A dilute Zr solute in Ti4GaN2 [Cmcm] was studied in r2SCAN, where its dissolution energy of zirconium equals -0.96 eV, its ΔH_sol(Zr) at saturation equals -0.28 eV and its relaxation volume of the Zr solute equals 5.5 Å³.